crystal & symmetry & case & theory & result \\
\hline
rock-salt MgSe & Fm-3m & neutral Se vacancy, Se-rich & r²SCAN & defect formation enthalpy ΔH$_f$ 4.49 eV \\
BiCa$_2$O$_6$V & Cmc2$_1$ & (130)-oriented surface, CaO termination above O & r²SCAN & outward relaxation of surface Ca atoms relative to the slab center -0.32 Å; outward relaxation of surface O atoms relative to the slab center -0.19 Å \\